DFT results

- BeCd₄Te₅ (space group I4̄): DD-RSH-CAM with spin-orbit coupling theoretical energy gap 2.04 eV